First-principles data

With DFT-r2SCAN, we obtain for trigonal Ag₆PdF₈ in P3̄1m, #162 a shear modulus of 13.2 GPa, a Young's modulus of 36.9 GPa, a Poisson ratio of 0.40, a density of 6.90 g/cm³, a hydrostatic bulk modulus of 53.3 GPa and a universal anisotropy index of 0.86. With r2SCAN+rVV10, we obtain for monoclinic Cu₂HgSnTe₃S in Cm, #8 an elastic constant (C44) of 29.3 GPa, an elastic constant (C55) of 27.2 GPa, an elastic constant (C66) of 13.1 GPa, an elastic constant (C15) of -1.8 GPa, an elastic constant (C25) of 0.6 GPa and an elastic constant (C35) of -1.1 GPa. With r2SCAN+rVV10, we obtain for monoclinic Y₆Sn₂SbSe₃ in C2/m, #12 a colour CIELAB (L*) of 67, a colour CIELAB (a*) of 0.00, a colour CIELAB (b*) of 1 and a colour CIELAB (C*) of 1. Calculations on tetragonal NaAg₂US₄ in I4̄m2, #119 with DFT-r2SCAN yield a nearest neighbours (U–S) of 2.55 Å, a nearest neighbours (Ag–S) of 2.71 Å and a nearest neighbours (Na–S) of 2.72 Å.